Relaxed structures from a DFT study of HN(CH3)2 adsorbed on Al-terminated NiAl(100)

They can include metastable forms and reference structures, such as a clean host or a free molecule. Learned potentials proposed many of the starting structures, and made any amorphous part.

A slab (Al48C2H7NNi36), relaxed in rev-vdW-DF2 with the first 48 atoms held:
94
Lattice="10.3862 0 0 -3.9947 9.5872 0 0 0 25" pbc="T T F"
Al 1.997 0.4 6
Al 5.992 1.198 6
Al -0.399 1.997 6
Al 3.595 2.796 6
Al 7.59 3.595 6
Al 1.198 4.394 6
Al 5.193 5.193 6
Al -1.198 5.992 6
Al 2.796 6.791 6
Al 6.791 7.59 6
Al 0.399 8.389 6
Al 4.394 9.188 6
Ni 0 0 7.44
Ni 3.995 0.799 7.44
Ni 7.989 1.598 7.44
Ni 1.598 2.397 7.44
Ni 5.593 3.196 7.44
Ni -0.799 3.995 7.44
Ni 3.196 4.794 7.44
Ni 7.19 5.593 7.44
Ni 0.799 6.392 7.44
Ni 4.794 7.19 7.44
Ni -1.598 7.989 7.44
Ni 2.397 8.788 7.44
Al 1.997 0.4 8.881
Al 5.992 1.198 8.881
Al -0.399 1.997 8.881
Al 3.595 2.796 8.881
Al 7.59 3.595 8.881
Al 1.198 4.394 8.881
Al 5.193 5.193 8.881
Al -1.198 5.992 8.881
Al 2.796 6.791 8.881
Al 6.791 7.59 8.881
Al 0.399 8.389 8.881
Al 4.394 9.188 8.881
Ni 0 0 10.321
Ni 3.995 0.799 10.321
Ni 7.989 1.598 10.321
Ni 1.598 2.397 10.321
Ni 5.593 3.196 10.321
Ni -0.799 3.995 10.321
Ni 3.196 4.794 10.321
Ni 7.19 5.593 10.321
Ni 0.799 6.392 10.321
Ni 4.794 7.19 10.321
Ni -1.598 7.989 10.321
Ni 2.397 8.788 10.321
Al 1.984 0.384 11.784
Al 5.992 1.194 11.75
Al -0.399 1.974 11.772
Al 3.589 2.796 11.751
Al 7.582 3.621 11.775
Al 1.192 4.401 11.758
Al 5.207 5.205 11.788
Al -1.203 6.003 11.787
Al 2.825 6.795 11.775
Al 6.801 7.592 11.794
Al 0.375 8.379 11.774
Al 4.407 9.181 11.782
Ni 3.999 0.808 13.196
Ni 7.963 1.619 13.209
Ni 1.595 2.41 13.21
Ni 5.574 3.172 13.201
Ni -0.795 3.967 13.208
Ni 3.184 4.782 13.202
Ni 0.863 6.403 13.248
Ni 2.366 8.784 13.201
Ni 4.856 7.196 13.314
Ni 7.184 5.642 13.37
Ni -1.625 7.988 13.36
Ni 6.393 9.555 13.358
Al 2.041 0.464 14.619
Al 5.974 1.199 14.616
Al -0.414 2.006 14.616
Al 3.589 2.793 14.625
Al 7.574 3.588 14.617
Al 1.208 4.384 14.618
Al 5.145 5.122 14.632
Al -1.117 5.949 14.58
Al 2.845 6.793 14.647
Al 0.409 8.405 14.632
Al 4.315 9.223 14.595
Al 6.803 7.608 14.76
N 6.573 7.515 16.839
H 5.62 7.109 16.865
H 7.408 5.58 17.092
H 5.794 9.476 17.1
H -1.875 6.942 17.462
H -2.867 9.283 17.511
C 7.478 6.575 17.55
C 6.529 8.808 17.569
H 7.203 6.512 18.615
H 6.261 8.64 18.624

A slab (Al48C2H7NNi36), relaxed in rev-vdW-DF2 with the first 48 atoms held:
94
Lattice="10.3862 0 0 -3.9947 9.5872 0 0 0 25" pbc="T T F"
Al 1.997 0.4 6
Al 5.992 1.198 6
Al -0.399 1.997 6
Al 3.595 2.796 6
Al 7.59 3.595 6
Al 1.198 4.394 6
Al 5.193 5.193 6
Al -1.198 5.992 6
Al 2.796 6.791 6
Al 6.791 7.59 6
Al 0.399 8.389 6
Al 4.394 9.188 6
Ni 0 0 7.44
Ni 3.995 0.799 7.44
Ni 7.989 1.598 7.44
Ni 1.598 2.397 7.44
Ni 5.593 3.196 7.44
Ni -0.799 3.995 7.44
Ni 3.196 4.794 7.44
Ni 7.19 5.593 7.44
Ni 0.799 6.392 7.44
Ni 4.794 7.19 7.44
Ni -1.598 7.989 7.44
Ni 2.397 8.788 7.44
Al 1.997 0.4 8.881
Al 5.992 1.198 8.881
Al -0.399 1.997 8.881
Al 3.595 2.796 8.881
Al 7.59 3.595 8.881
Al 1.198 4.394 8.881
Al 5.193 5.193 8.881
Al -1.198 5.992 8.881
Al 2.796 6.791 8.881
Al 6.791 7.59 8.881
Al 0.399 8.389 8.881
Al 4.394 9.188 8.881
Ni 0 0 10.321
Ni 3.995 0.799 10.321
Ni 7.989 1.598 10.321
Ni 1.598 2.397 10.321
Ni 5.593 3.196 10.321
Ni -0.799 3.995 10.321
Ni 3.196 4.794 10.321
Ni 7.19 5.593 10.321
Ni 0.799 6.392 10.321
Ni 4.794 7.19 10.321
Ni -1.598 7.989 10.321
Ni 2.397 8.788 10.321
Al 1.995 0.401 11.748
Al 6.002 1.212 11.774
Al -0.415 2.008 11.789
Al 3.617 2.804 11.774
Al 7.582 3.601 11.794
Al 1.176 4.386 11.775
Al 5.199 5.189 11.8
Al -1.208 5.978 11.774
Al 2.809 6.782 11.756
Al 6.793 7.567 11.775
Al 0.405 8.385 11.753
Al 4.393 9.212 11.775
Ni 3.974 0.779 13.203
Ni 1.619 2.386 13.2
Ni 3.159 4.788 13.241
Ni 0.829 6.392 13.2
Ni 4.785 7.227 13.243
Ni -1.588 8.016 13.202
Ni 2.408 8.76 13.198
Ni -3.977 9.572 13.201
Ni 7.986 1.654 13.339
Ni -0.853 3.976 13.342
Ni 5.613 3.203 13.351
Ni 7.191 5.571 13.352
Al 2.006 0.394 14.628
Al 5.951 1.125 14.561
Al -0.327 1.949 14.648
Al 3.582 2.783 14.621
Al 1.177 4.376 14.63
Al 5.132 5.234 14.642
Al -1.147 6.059 14.561
Al 2.788 6.796 14.629
Al 6.799 7.607 14.623
Al 0.41 8.382 14.624
Al 4.401 9.216 14.631
Al 7.562 3.612 14.752
N 7.757 3.474 16.834
H 8.605 2.878 16.872
H 6.554 1.747 17.119
H -1.411 5.191 17.117
H 5.732 3.304 17.428
H 7.231 5.437 17.428
C 6.674 2.752 17.549
C 8.07 4.738 17.548
H 6.919 2.66 18.619
H 8.242 4.539 18.618

A slab (Al48C2H7NNi36), relaxed in rev-vdW-DF2 with the first 48 atoms held:
94
Lattice="10.3862 0 0 -3.9947 9.5872 0 0 0 25" pbc="T T F"
Al 1.997 0.4 6
Al 5.992 1.198 6
Al -0.399 1.997 6
Al 3.595 2.796 6
Al 7.59 3.595 6
Al 1.198 4.394 6
Al 5.193 5.193 6
Al -1.198 5.992 6
Al 2.796 6.791 6
Al 6.791 7.59 6
Al 0.399 8.389 6
Al 4.394 9.188 6
Ni 0 0 7.44
Ni 3.995 0.799 7.44
Ni 7.989 1.598 7.44
Ni 1.598 2.397 7.44
Ni 5.593 3.196 7.44
Ni -0.799 3.995 7.44
Ni 3.196 4.794 7.44
Ni 7.19 5.593 7.44
Ni 0.799 6.392 7.44
Ni 4.794 7.19 7.44
Ni -1.598 7.989 7.44
Ni 2.397 8.788 7.44
Al 1.997 0.4 8.881
Al 5.992 1.198 8.881
Al -0.399 1.997 8.881
Al 3.595 2.796 8.881
Al 7.59 3.595 8.881
Al 1.198 4.394 8.881
Al 5.193 5.193 8.881
Al -1.198 5.992 8.881
Al 2.796 6.791 8.881
Al 6.791 7.59 8.881
Al 0.399 8.389 8.881
Al 4.394 9.188 8.881
Ni 0 0 10.321
Ni 3.995 0.799 10.321
Ni 7.989 1.598 10.321
Ni 1.598 2.397 10.321
Ni 5.593 3.196 10.321
Ni -0.799 3.995 10.321
Ni 3.196 4.794 10.321
Ni 7.19 5.593 10.321
Ni 0.799 6.392 10.321
Ni 4.794 7.19 10.321
Ni -1.598 7.989 10.321
Ni 2.397 8.788 10.321
Al 5.194 5.196 11.748
Al 2.002 0.389 11.792
Al 5.979 1.186 11.784
Al -0.391 1.989 11.758
Al 3.602 2.771 11.773
Al 7.597 3.594 11.752
Al 1.197 4.419 11.773
Al -1.186 6.008 11.782
Al 2.781 6.799 11.784
Al 6.814 7.599 11.776
Al 0.388 8.389 11.795
Al 4.368 9.182 11.776
Ni 8.008 1.606 13.199
Ni 1.592 2.426 13.211
Ni 5.611 3.218 13.203
Ni -0.791 3.978 13.212
Ni 3.223 4.779 13.199
Ni 7.18 5.579 13.193
Ni 4.819 7.19 13.205
Ni 2.336 8.777 13.312
Ni 6.333 9.573 13.253
Ni 4.001 0.761 13.366
Ni 0.793 6.434 13.363
Ni -1.573 7.995 13.36
Al 1.921 0.445 14.599
Al 6.046 1.264 14.614
Al -0.407 2.005 14.621
Al 3.607 2.812 14.611
Al 7.597 3.594 14.625
Al 1.218 4.393 14.614
Al 5.209 5.19 14.619
Al -1.248 5.926 14.599
Al 2.87 6.751 14.617
Al 6.78 7.571 14.632
Al 4.347 9.181 14.647
Al 0.383 8.388 14.76
N 0.629 8.43 16.839
H 1.651 8.598 16.863
H 4.249 0.918 17.091
H 0.939 6.344 17.094
H -0.704 6.925 17.494
H -1.117 9.43 17.488
C 0.368 7.157 17.561
C -0.026 9.552 17.559
H 0.657 7.255 18.62
H 0.275 9.553 18.618
